Relaxed structures from a DFT study of interstitial H near the interface of Hf0.5Zr0.5O2/SiO2 on Si(001)

They can include metastable forms and reference structures, such as a clean host or a free molecule. Learned potentials proposed many of the starting structures, and made any amorphous part.

A periodic cell (H5Hf17O130Si122Zr16, charge +1), relaxed in r2SCAN:
290
Lattice="10.8885 0 0 0 10.8885 0 1.0861 -0.355 38.0228" pbc="T T T"
O 2.848 2.735 0.114
O 8.316 8.115 0.178
Si 4.027 3.86 0.283
Si 9.456 9.274 0.268
Si 1.591 1.736 0.411
Si 2.002 7.058 0.39
Si 4.1 9.393 0.415
Si 7.201 6.974 0.499
Si 7.507 1.805 0.576
Si 9.178 3.583 0.601
Si 0.238 8.156 1.548
Si 2.825 0.058 1.611
Si 8.479 0.025 1.719
Si 5.668 2.789 1.653
Si 3.028 5.467 1.724
Si 5.631 8.201 1.74
Si 0.101 2.771 1.846
Si 8.309 5.391 1.798
Si 4.266 1.386 2.977
Si 9.781 6.802 3.002
Si 1.527 9.541 3.001
Si 7.029 9.578 3.049
Si 1.556 4.163 3.071
Si 4.342 6.811 3.13
Si 9.783 1.303 3.193
Si 6.923 4.111 3.159
Si 5.625 0.035 4.385
Si 2.924 2.746 4.379
Si 8.346 2.714 4.441
Si 0.212 5.497 4.443
Si 2.91 8.197 4.388
Si 8.4 8.174 4.372
Si 0.254 -0.042 4.497
Si 5.644 5.475 4.537
Si 1.603 1.382 5.794
Si 6.977 1.372 5.785
Si 4.247 4.09 5.805
Si 9.729 4.1 5.779
Si 7.054 6.846 5.81
Si 1.565 6.855 5.786
Si 9.73 9.508 5.799
Si 4.281 9.552 5.767
Si 8.357 0.007 7.118
Si 0.21 2.738 7.137
Si 5.632 2.739 7.143
Si 2.906 5.481 7.139
Si 5.658 8.201 7.143
Si 2.947 0.027 7.166
Si 8.389 5.46 7.169
Si 11.09 8.169 7.168
Si 4.309 1.39 8.532
Si 9.712 1.371 8.482
Si 1.557 4.125 8.499
Si 6.994 4.093 8.504
Si 4.289 6.82 8.498
Si 9.74 6.819 8.545
Si 1.564 9.54 8.507
Si 7.022 9.558 8.511
Si 11.052 -0.009 9.84
Si 2.947 2.794 9.848
Si 5.688 0.036 9.878
Si 8.343 2.717 9.859
Si 5.642 5.457 9.869
Si 11.094 5.454 9.894
Si 2.945 8.191 9.865
Si 8.364 8.191 9.887
Si 1.553 1.393 11.092
Si 9.681 4.092 11.205
Si 1.579 6.832 11.229
Si 6.983 6.829 11.229
Si 4.344 9.55 11.208
Si 7.022 1.37 11.298
Si 4.311 4.117 11.283
Si 9.701 9.551 11.281
Si 2.958 0.097 12.421
Si 11.051 2.667 12.457
Si 2.958 5.526 12.618
Si 8.336 5.474 12.578
Si 5.672 8.195 12.638
Si 11.105 8.187 12.593
Si 8.325 -0.022 12.714
Si 5.672 2.74 12.668
Si 1.523 4.055 13.733
Si 1.659 9.619 13.771
Si 4.275 1.325 13.948
Si 9.725 6.825 13.941
Si 9.773 1.341 13.963
Si 7.011 4.137 14.033
Si 4.247 6.934 14.057
Si 6.992 9.495 14.164
Si 2.619 2.527 15.083
Si 10.93 5.2 15.092
Si 0.553 0.199 15.192
Si 8.718 2.999 15.216
Si 3.277 8.786 15.239
Si 5.847 5.779 15.31
Si 5.089 10.413 15.258
Si 8.226 7.856 15.459
O 1.564 1.404 15.642
O 9.839 4.106 15.723
O 7.049 6.775 15.802
H 0.827 5.832 16.178
O 3.048 3.334 16.435
O 8.143 2.258 16.562
O 11.205 10.272 16.607
H 5.364 -0.046 16.661
O 5.094 5.396 16.712
O 2.496 8.665 16.718
O 8.914 8.123 16.945
Si 1.291 9.375 17.559
Si 2.582 3.392 17.975
O 6.49 3.636 18.022
O 10.014 5.942 18.025
Si 7.856 2.772 18.061
O 1.064 4 18.12
Si 5.278 4.699 18.139
Si 9.78 7.541 18.187
O 11.225 8.263 18.253
O 2.666 1.916 18.613
O 9.237 3.492 18.576
O 3.808 4.228 18.665
Si 10.505 4.532 18.667
O 1.972 10.261 18.741
O 7.454 1.543 19.011
O 5.829 5.694 19.306
Si 2.068 0.766 19.554
O 8.982 7.804 19.616
O 11.453 1.271 19.941
O 6.633 10.122 20.014
Si 7.519 0.583 20.286
O 10.728 4.803 20.254
O 9.11 0.262 20.49
Si 6.323 5.271 20.782
O 2.93 0.605 20.917
O 7.773 4.574 20.963
Si 10.38 1.033 21.092
Si 9.189 8.032 21.204
Hf 5.985 8.843 21.332
O 5.301 4.189 21.467
O 6.365 6.712 21.537
O 10.414 8.928 21.589
O 7.073 1.248 21.686
O 3.268 5.761 21.73
Zr 9.581 4.455 21.757
O 10.043 2.433 21.934
O 4.125 8.263 21.905
O 9.283 6.606 22.04
O 7.865 8.637 22.052
O 2.874 3.156 22.248
Si 3.923 4.373 22.25
O 1.522 7.564 22.272
O 11 0.279 22.393
Si 3.045 7.195 22.435
H 0.957 5.719 22.49
O 5.375 10.311 22.617
Hf 3.174 1.025 22.822
O 11.429 4.991 23.007
Zr 0.668 9.217 23.187
O 2.561 9.947 23.318
Zr 7.612 6.703 23.373
Hf 6.595 0.867 23.573
O 4.916 1.963 23.628
O 1.606 1.804 23.784
O 3.89 4.612 23.905
O 8.956 4.842 23.906
O 6.537 5.054 23.866
Hf 10.444 1.54 23.994
O 8.431 1.967 24.037
O 3.382 7.219 24.102
O 5.899 7.649 24.096
Hf 1.922 3.796 24.241
Zr 4.445 9.221 24.193
O 11.466 7.814 24.756
O 10.638 10.613 24.792
Zr 10.418 6.002 24.878
O 8.753 7.444 24.873
O 6.269 10.165 24.931
Hf 5.077 5.947 25.044
O 3.727 0.329 25.102
Zr 7.547 3.615 25.071
O 11.002 3.19 25.217
O 1.431 5.476 25.477
O 6.608 1.692 25.588
Zr 4.585 2.206 25.802
O 2.728 3.03 25.932
O 5.618 4.035 25.956
Hf 2.174 7.323 26.074
O 3.724 8.773 26.109
O 6.723 6.282 26.38
O 3.789 6.041 26.56
O 8.642 9.75 26.601
O 9.796 5.973 26.717
Zr 6.832 10.629 26.828
O 1.471 0.816 26.89
Hf 8.302 7.597 26.894
O 1.272 9.134 26.932
Hf 10.541 10.461 26.852
O 8.026 3.754 26.963
Zr 3.021 10.478 26.987
O 9.95 1.511 27.05
Hf 0.927 2.749 27.21
O 4.743 0.856 27.396
O 6.538 8.779 27.633
Zr 6.51 4.918 27.956
O 1.912 6.881 28.101
O 9.954 7.91 28.142
O 7.314 1.13 28.241
O 10.405 3.927 28.272
O 2.261 3.749 28.371
Hf 8.897 2.497 28.469
O 4.922 3.624 28.459
Zr 3.364 5.469 28.566
O 8.017 6.184 28.631
Hf 9.948 5.851 28.892
O 5.219 6.385 28.924
O 10.606 10.347 28.925
O 2.765 9.722 28.963
Zr 11.71 8.513 29.07
Zr 5.627 1.87 29.283
O 0.905 1.869 29.397
O 7.316 3.467 29.466
Hf 5.779 8.317 29.479
O 5.43 10.463 29.712
O 3.737 1.497 29.94
O 11.102 6.914 30.21
Hf 2.347 2.946 30.281
O 9.264 1.881 30.354
O 2.905 5.07 30.442
O 7.386 8.189 30.465
Hf 3.629 10.362 30.604
Zr 10.889 0.489 30.681
O 9.549 4.689 30.807
O 4.416 8.467 30.967
O 11.766 9.36 30.98
O 5.836 2.522 31.317
Zr 7.918 3.254 31.509
O 1.972 0.866 31.663
O 1.035 3.673 31.716
Si 10.574 4.505 32.04
Si 7.715 8.401 32.034
O 3.486 3.349 32.149
O 7.067 4.962 32.146
O 2.399 7.208 32.337
O 9.177 7.835 32.284
Hf 11.168 7.861 32.256
O 9.88 0.124 32.387
O 7.475 9.954 32.385
Si 4.827 2.592 32.603
Zr 2.517 5.17 32.575
O 7.78 1.7 32.711
O 11.226 5.808 32.719
O 3.199 9.834 32.758
O 4.277 1.095 32.949
O 6.5 7.605 32.858
Si 8.398 0.247 33.026
O 4.727 5.952 33.042
Si 2.753 0.476 33.067
O 9.741 3.597 33.134
Hf 4.055 7.954 33.055
Si 6.376 5.952 33.193
O 5.436 3.319 33.925
O 11.189 8.733 34.021
O 1.924 0.783 34.379
O 2.434 5.218 34.523
O 8.238 0.066 34.64
O 7.189 5.833 34.594
Si 9.973 3.441 34.807
O 3.403 7.632 34.898
O 11.502 2.884 35.123
O 8.773 2.512 35.317
O 9.637 4.919 35.349
O 9.251 7.474 35.315
O 3.477 2.549 35.384
Si 1.95 1.958 35.517
Si 5.104 2.808 35.464
Si 10.741 8.156 35.46
O 6.186 1.578 35.602
Si 8.487 6.065 35.565
Si 2.433 6.477 35.551
Si 7.797 1.25 35.656
O 11.811 6.994 35.812
O 5.432 3.824 36.693
O 10.8 9.243 36.687
O 1.862 1.273 36.978
O 2.864 5.906 37.002
O 8.154 0.799 37.148
O 7.869 5.997 37.06
H 5.832 9.607 37.223
H 10.737 3.641 37.285
O 4.103 7.902 37.956

A periodic cell (H5Hf17O130Si122Zr16, charge -1), relaxed in r2SCAN:
290
Lattice="10.8885 0 0 0 10.8885 0 1.0861 -0.355 38.0228" pbc="T T T"
O 2.853 2.72 0.181
O 8.317 8.102 0.245
Si 4.027 3.852 0.312
Si 9.46 9.258 0.289
Si 1.587 1.724 0.435
Si 2.003 7.034 0.387
Si 4.105 9.375 0.437
Si 7.204 6.954 0.527
Si 7.51 1.789 0.576
Si 9.184 3.57 0.62
Si 2.826 0.041 1.629
Si 0.245 8.134 1.561
Si 8.481 0.013 1.733
Si 5.676 2.772 1.668
Si 3.023 5.455 1.745
Si 8.313 5.369 1.825
Si 5.632 8.182 1.766
Si 0.099 2.753 1.875
Si 4.274 1.366 2.991
Si 9.79 6.781 3.019
Si 1.532 9.517 3.017
Si 1.56 4.146 3.093
Si 7.035 9.562 3.066
Si 9.782 1.283 3.215
Si 6.928 4.087 3.181
Si 4.341 6.792 3.152
Si 5.629 0.014 4.403
Si 2.93 2.725 4.394
Si 2.913 8.177 4.41
Si 8.406 8.154 4.387
Si 8.349 2.691 4.466
Si 0.216 5.476 4.465
Si 0.257 10.822 4.511
Si 5.646 5.452 4.554
Si 6.981 1.346 5.806
Si 1.609 1.357 5.807
Si 4.252 4.065 5.823
Si 9.735 4.077 5.799
Si 1.57 6.831 5.807
Si 7.06 6.822 5.824
Si 4.287 9.529 5.786
Si 9.737 9.483 5.816
Si 8.363 -0.022 7.138
Si 2.952 0.004 7.182
Si 0.217 2.712 7.154
Si 5.637 2.714 7.162
Si 8.393 5.435 7.186
Si 2.912 5.455 7.158
Si 0.206 8.144 7.187
Si 5.664 8.175 7.16
Si 9.719 1.343 8.499
Si 4.316 1.363 8.55
Si 1.565 4.097 8.518
Si 7.001 4.066 8.521
Si 4.298 6.792 8.516
Si 1.572 9.513 8.522
Si 7.031 9.527 8.531
Si 9.746 6.79 8.563
Si 5.696 0.006 9.894
Si 11.059 -0.039 9.855
Si 8.35 2.689 9.874
Si 2.958 2.767 9.866
Si 5.651 5.428 9.888
Si 11.099 5.424 9.911
Si 2.953 8.164 9.878
Si 8.369 8.155 9.909
Si 1.564 1.362 11.102
Si 9.685 4.063 11.222
Si 1.588 6.804 11.241
Si 4.355 9.515 11.224
Si 7.031 1.34 11.311
Si 4.322 4.087 11.303
Si 6.992 6.791 11.258
Si 9.71 9.517 11.295
Si 2.97 0.066 12.43
Si 11.061 2.636 12.463
Si 8.341 5.429 12.612
Si 2.968 5.501 12.631
Si 11.114 8.153 12.607
Si 8.332 -0.057 12.723
Si 5.686 2.709 12.688
Si 5.68 8.16 12.661
Si 1.532 4.027 13.732
Si 1.675 9.586 13.776
Si 4.285 1.292 13.958
Si 9.787 1.302 13.96
Si 9.737 6.791 13.958
Si 7.021 4.085 14.077
Si 4.256 6.896 14.082
Si 7.002 9.463 14.179
Si 2.634 2.51 15.088
Si 10.944 5.162 15.106
Si 0.567 0.168 15.194
Si 8.738 2.929 15.251
Si 5.849 5.734 15.346
Si 3.286 8.756 15.256
Si 5.1 10.384 15.272
Si 8.241 7.826 15.478
O 1.572 1.384 15.613
O 9.856 4.057 15.703
O 7.061 6.742 15.769
H 0.858 5.794 16.175
O 3.061 3.326 16.421
O 8.223 2.139 16.583
O 11.218 10.252 16.598
H 5.379 -0.067 16.669
O 5.117 5.38 16.749
O 2.494 8.645 16.711
O 8.912 8.087 16.951
Si 1.296 9.355 17.576
O 6.506 3.527 17.877
Si 2.604 3.367 17.979
O 10.04 5.904 17.978
Si 7.886 2.698 18.078
O 1.088 3.985 18.089
Si 5.347 4.622 18.158
Si 9.782 7.494 18.206
O 11.214 8.24 18.213
O 9.252 3.471 18.532
O 2.654 1.873 18.561
O 3.863 4.157 18.654
Si 10.522 4.504 18.67
O 1.979 10.241 18.737
O 7.465 1.523 19.074
O 5.992 5.552 19.301
H 2.236 7.257 19.548
Si 2.072 0.753 19.562
O 9.007 7.734 19.619
O 11.449 1.238 19.919
O 6.659 10.085 20.076
O 10.766 4.781 20.23
Si 7.531 0.537 20.355
O 9.127 0.235 20.51
Si 6.433 5.238 20.836
O 4.23 8.178 20.789
O 2.945 0.631 20.904
Si 2.884 7.27 20.862
Si 10.405 0.997 21.11
O 7.871 4.542 21.076
O 3.23 5.715 21.201
Si 9.249 8.028 21.212
Hf 5.944 8.837 21.419
O 5.325 4.231 21.489
O 6.47 6.717 21.495
O 10.546 8.872 21.46
O 7.064 1.193 21.745
O 10.069 2.41 21.913
Zr 9.748 4.491 21.857
O 1.949 7.832 22.035
O 7.958 8.639 22.042
Si 3.852 4.523 22.066
O 9.381 6.619 22.083
O 2.906 3.22 22.193
O 11.042 0.238 22.393
O 5.235 10.298 22.689
Hf 3.228 1.113 22.811
Zr 0.889 9.138 23.029
O 11.341 4.858 23.174
Zr 7.641 6.765 23.351
O 2.665 10.077 23.4
Hf 6.544 0.876 23.64
O 1.629 1.876 23.735
O 4.907 2.008 23.688
O 3.754 4.932 23.683
O 6.488 5.164 23.809
O 5.862 7.776 23.861
Hf 10.469 1.585 23.971
O 8.402 2.017 24.039
O 8.896 4.915 23.973
Hf 1.924 3.895 24.162
Zr 4.394 9.316 24.42
O 3.455 7.483 24.457
O 11.549 7.85 24.633
O 10.644 -0.154 24.844
Zr 10.475 6.056 24.805
Hf 4.99 6.083 24.914
O 8.782 7.522 24.857
Zr 7.5 3.683 24.986
O 6.313 10.171 24.985
O 3.758 0.398 25.319
O 11.021 3.147 25.268
O 1.43 5.531 25.551
O 6.579 1.716 25.65
O 5.588 4.134 25.82
O 2.741 3.108 25.906
Zr 4.596 2.308 26.038
Hf 2.217 7.39 26.065
O 6.678 6.399 26.306
O 3.813 8.875 26.439
O 3.827 6.019 26.602
O 8.665 9.786 26.632
O 9.823 6.063 26.694
Hf 8.321 7.634 26.846
Hf 10.556 10.542 26.84
Zr 6.846 -0.228 26.872
O 7.973 3.802 26.924
O 1.47 0.895 26.993
O 1.251 9.179 26.966
O 9.95 1.577 27.13
Zr 3.037 10.554 27.148
Hf 0.919 2.821 27.152
O 4.821 0.809 27.545
O 6.585 8.804 27.701
Zr 6.437 4.971 27.798
O 4.977 3.411 28.152
O 1.921 6.954 28.181
O 9.915 7.937 28.205
O 7.367 1.135 28.299
O 10.402 3.993 28.284
O 2.274 3.768 28.404
Hf 8.871 2.593 28.459
Zr 3.285 5.541 28.549
O 7.97 6.172 28.562
Hf 9.904 5.905 28.862
O 5.191 6.353 28.95
O 10.578 10.389 28.958
Zr 11.659 8.561 29.103
O 2.689 9.775 29.111
Zr 5.667 1.851 29.288
O 0.88 1.911 29.501
O 7.235 3.5 29.474
Hf 5.782 8.279 29.482
O 5.456 10.44 29.793
O 3.752 1.511 29.987
Hf 2.353 2.947 30.3
O 11.06 6.931 30.253
O 9.216 1.946 30.369
O 2.983 5.042 30.483
O 7.359 8.121 30.523
Zr 10.849 0.527 30.687
Hf 3.669 10.38 30.67
O 9.496 4.713 30.838
O 4.419 8.449 31.008
O 11.657 9.38 31.039
O 5.783 2.594 31.348
Zr 7.869 3.284 31.48
O 1.973 0.857 31.719
O 1.015 3.722 31.71
Si 10.538 4.52 32.047
Si 7.677 8.416 32.075
O 7.079 5.001 32.203
O 3.416 3.328 32.256
Hf 11.118 7.863 32.257
O 9.844 0.192 32.431
O 2.365 7.219 32.356
O 9.132 7.862 32.381
O 7.442 9.982 32.375
Si 4.797 2.613 32.64
Zr 2.47 5.179 32.551
O 7.717 1.738 32.734
O 11.182 5.813 32.759
O 3.218 9.838 32.823
O 6.472 7.639 32.938
Si 8.352 0.288 33.019
O 4.286 1.103 33.014
Si 2.756 0.481 33.105
O 4.72 5.954 33.082
Hf 4.038 7.946 33.051
O 9.749 3.588 33.162
Si 6.362 5.976 33.233
O 5.417 3.335 33.971
O 11.193 8.719 34.059
O 1.936 0.78 34.433
O 2.412 5.21 34.53
O 8.181 0.076 34.642
O 7.167 5.848 34.651
Si 9.967 3.438 34.812
O 3.392 7.631 34.93
O 11.489 2.88 35.178
O 8.775 2.509 35.359
O 9.625 4.907 35.389
O 9.251 7.466 35.385
Si 1.942 1.963 35.547
O 3.466 2.562 35.463
Si 5.09 2.825 35.493
Si 2.43 6.465 35.546
Si 10.75 8.138 35.481
Si 8.48 6.057 35.591
Si 7.781 1.256 35.663
O 6.173 1.6 35.669
O 11.814 6.985 35.878
O 5.418 3.835 36.738
O 10.797 9.231 36.723
O 1.851 1.276 37.019
O 2.873 5.885 37.01
O 7.873 5.977 37.101
O 8.152 0.783 37.16
H 10.763 3.649 37.321
H 5.845 9.591 37.252
O 4.11 7.884 37.989

A periodic cell (H5Hf17O130Si122Zr16, charge -1), relaxed in r2SCAN:
290
Lattice="10.8885 0 0 0 10.8885 0 1.0861 -0.355 38.0228" pbc="T T T"
O 2.904 2.713 0.162
O 8.374 8.091 0.219
Si 4.073 3.852 0.284
Si 9.505 9.261 0.26
Si 1.637 1.72 0.424
Si 2.055 7.042 0.375
Si 4.167 9.372 0.41
Si 7.248 6.956 0.507
Si 7.556 1.789 0.566
Si 9.241 3.565 0.601
Si 0.301 8.148 1.535
Si 2.89 0.039 1.603
Si 5.731 2.785 1.649
Si 8.542 0.015 1.711
Si 3.083 5.458 1.721
Si 5.694 8.19 1.75
Si 8.372 5.371 1.795
Si 0.158 2.757 1.862
Si 4.34 1.365 2.964
Si 9.856 6.781 2.987
Si 1.601 9.518 2.992
Si 7.104 9.562 3.045
Si 1.628 4.145 3.07
Si 4.409 6.79 3.127
Si 9.849 1.279 3.193
Si 6.996 4.09 3.159
Si 5.703 0.019 4.375
Si 3.004 2.725 4.368
Si 8.42 2.692 4.438
Si 0.287 5.48 4.434
Si 2.985 8.178 4.381
Si 8.481 8.153 4.36
Si 5.72 5.457 4.531
Si 0.334 10.824 4.486
Si 7.059 1.345 5.778
Si 1.689 1.356 5.78
Si 4.331 4.064 5.795
Si 9.814 4.074 5.766
Si 1.649 6.828 5.775
Si 7.141 6.822 5.797
Si 4.368 9.529 5.753
Si 9.819 9.478 5.787
Si 3.041 0.004 7.149
Si 8.449 -0.022 7.103
Si 0.301 2.713 7.122
Si 5.721 2.715 7.131
Si 2.995 5.457 7.127
Si 5.751 8.18 7.128
Si 8.48 5.433 7.153
Si 0.294 8.141 7.155
Si 9.812 1.336 8.463
Si 4.404 1.363 8.518
Si 1.653 4.096 8.484
Si 7.094 4.06 8.487
Si 4.391 6.792 8.478
Si 9.84 6.783 8.527
Si 1.671 9.505 8.485
Si 7.124 9.527 8.498
Si 11.162 -0.046 9.81
Si 8.448 2.683 9.838
Si 3.05 2.771 9.831
Si 5.75 5.43 9.844
Si 3.055 8.161 9.846
Si 5.794 0.011 9.858
Si 0.304 5.418 9.881
Si 8.472 8.153 9.867
Si 1.659 1.357 11.059
Si 9.783 4.049 11.192
Si 1.694 6.794 11.204
Si 7.103 6.784 11.21
Si 4.466 9.516 11.186
Si 9.827 9.504 11.248
Si 7.133 1.34 11.279
Si 4.424 4.095 11.258
Si 3.079 0.074 12.38
Si 11.16 2.619 12.432
Si 5.793 2.732 12.644
Si 8.438 5.418 12.575
Si 3.078 5.502 12.598
Si 11.227 8.138 12.571
Si 5.809 8.16 12.611
Si 8.457 -0.068 12.663
Si 1.655 3.999 13.683
Si 1.796 9.581 13.721
Si 4.405 1.308 13.899
Si 9.877 1.285 13.932
Si 9.863 6.746 13.915
Si 4.383 6.912 14.031
Si 7.112 4.1 14.061
Si 7.173 9.44 14.12
Si 0.674 0.147 15.135
Si 2.745 2.489 15.058
Si 11.063 5.105 15.063
Si 8.81 2.907 15.223
Si 3.494 8.835 15.154
Si 5.299 10.421 15.167
Si 5.942 5.765 15.342
Si 8.394 7.781 15.443
O 1.677 1.361 15.559
O 9.976 3.993 15.647
O 7.169 6.755 15.78
H 1.021 5.717 16.107
O 3.142 3.278 16.416
O 11.349 10.213 16.534
H 5.537 -0.055 16.58
O 8.237 2.168 16.562
O 5.134 5.465 16.727
O 2.853 8.899 16.676
O 9.145 8.005 16.889
Si 1.499 9.348 17.465
O 6.681 3.779 17.828
O 10.208 5.736 17.797
O 0.746 7.969 17.802
Si 2.707 3.285 17.982
Si 10.164 7.339 17.991
Si 7.926 2.769 18.05
Si 5.395 4.712 18.139
O 1.205 3.9 18.167
O 2.73 1.78 18.545
O 9.359 3.379 18.532
O 3.97 4.088 18.633
Si 10.619 4.419 18.673
O 1.898 10.191 18.779
O 7.318 1.677 19.046
O 5.883 5.683 19.331
O 9.766 7.604 19.512
Si 2.035 0.731 19.56
O 11.436 1.315 19.886
O 6.54 10.264 20.062
O 10.712 4.81 20.225
Si 7.447 0.691 20.327
O 9.058 0.411 20.387
H 7.841 8.352 20.487
O 2.869 0.584 20.915
Si 6.325 5.319 20.862
Si 10.333 1.131 21.044
O 7.756 4.599 21.012
Si 9.183 7.963 20.963
Hf 5.953 8.93 21.407
O 5.222 4.294 21.494
O 6.294 6.792 21.571
O 3.142 5.845 21.712
O 7.034 1.305 21.752
Zr 9.627 4.589 21.841
O 9.975 9.049 21.781
O 9.985 2.515 21.886
O 9.074 6.697 22.013
O 1.451 7.832 22.092
O 4.101 8.305 22.078
O 2.826 3.184 22.177
Si 3.808 4.451 22.225
O 10.94 0.345 22.327
Si 2.892 7.271 22.435
O 5.009 10.559 22.658
Hf 3.155 1.031 22.822
O 7.252 8.954 22.773
O 11.252 4.897 23.166
Zr 11.403 9.276 23.161
O 2.402 10.035 23.386
Zr 7.427 6.934 23.463
Hf 6.481 0.845 23.612
O 4.857 2.056 23.71
O 1.532 1.863 23.751
Hf 10.366 1.605 23.942
O 3.75 4.662 23.884
O 6.428 5.149 23.895
O 8.822 4.882 23.965
O 8.349 2.026 24.052
O 3.139 7.237 24.108
Hf 1.778 3.854 24.184
Zr 4.3 9.245 24.19
O 5.669 7.624 24.352
O 11.362 7.831 24.707
O 10.528 -0.195 24.788
Zr 10.333 6.004 24.847
O 8.677 7.483 24.944
Zr 7.451 3.666 25.043
O 6.087 10.169 24.976
Hf 4.929 5.909 25.079
O 3.605 0.383 25.155
O 10.913 3.133 25.284
O 6.534 1.67 25.623
O 1.303 5.477 25.557
Zr 4.476 2.234 25.817
O 2.63 3.061 25.948
O 5.523 4.043 25.992
Hf 2.031 7.348 26.055
O 3.566 8.799 26.112
O 6.645 6.268 26.453
O 3.66 6.079 26.607
O 8.545 9.767 26.622
O 9.713 5.996 26.746
Zr 6.73 -0.236 26.823
Hf 10.436 10.49 26.831
O 1.371 0.831 26.946
Hf 8.214 7.59 26.923
O 1.136 9.145 26.943
O 7.922 3.744 26.98
Zr 2.932 10.505 26.983
O 9.865 1.518 27.11
Hf 0.849 2.775 27.172
O 4.654 0.863 27.441
O 6.446 8.791 27.666
Zr 6.428 4.916 27.979
O 1.777 6.891 28.129
O 9.842 7.92 28.201
O 7.224 1.123 28.285
O 10.325 3.924 28.304
O 2.166 3.774 28.408
Hf 8.802 2.518 28.461
O 4.828 3.618 28.505
Zr 3.249 5.506 28.566
O 7.944 6.148 28.696
Hf 9.88 5.858 28.879
O 10.519 10.361 28.946
O 5.117 6.394 28.961
O 2.678 9.705 28.968
Zr 11.612 8.53 29.064
Zr 5.542 1.863 29.284
O 0.847 1.873 29.483
O 7.223 3.461 29.505
Hf 5.707 8.315 29.487
O 5.329 10.441 29.753
O 3.661 1.48 29.994
Hf 2.3 2.956 30.287
O 11.014 6.929 30.252
O 9.178 1.88 30.375
O 2.837 5.093 30.481
O 7.317 8.199 30.49
Hf 3.52 10.339 30.607
Zr 10.816 0.498 30.677
O 9.491 4.662 30.856
O 4.336 8.447 30.998
O 11.732 9.366 30.995
O 5.788 2.49 31.354
Zr 7.86 3.235 31.5
O 1.922 0.845 31.725
O 1.001 3.672 31.757
Si 7.659 8.42 32.048
Si 10.529 4.491 32.069
O 3.45 3.356 32.181
O 7.039 4.957 32.188
Hf 11.115 7.852 32.226
O 9.121 7.87 32.328
O 9.832 0.124 32.422
O 2.343 7.205 32.375
O 7.409 9.971 32.414
Si 4.783 2.587 32.627
Zr 2.461 5.167 32.567
O 11.169 5.803 32.749
O 7.742 1.718 32.781
O 3.179 9.829 32.815
O 6.46 7.613 32.892
Si 8.354 0.255 33.042
O 4.229 1.115 33.048
Hf 4.017 7.948 33.045
Si 2.718 0.466 33.105
O 4.7 5.948 33.079
O 9.735 3.575 33.189
Si 6.346 5.957 33.212
O 5.411 3.318 33.951
O 11.188 8.705 34.032
O 1.907 0.768 34.439
O 2.4 5.201 34.544
O 7.172 5.844 34.623
O 8.21 0.053 34.668
Si 9.966 3.429 34.835
O 3.385 7.631 34.928
O 11.491 2.875 35.192
O 8.78 2.5 35.389
O 9.623 4.903 35.401
O 9.251 7.465 35.361
Si 1.944 1.953 35.549
O 3.468 2.554 35.455
Si 5.096 2.807 35.475
Si 2.426 6.464 35.547
Si 10.75 8.136 35.458
Si 8.478 6.058 35.574
Si 7.788 1.24 35.672
O 6.179 1.581 35.656
O 11.809 6.983 35.874
O 5.443 3.829 36.706
O 10.812 9.24 36.69
O 1.878 1.265 37.023
O 2.885 5.892 37.007
O 7.873 5.995 37.087
O 8.152 0.769 37.172
H 5.907 9.581 37.223
H 10.828 3.649 37.307
O 4.177 7.875 37.965
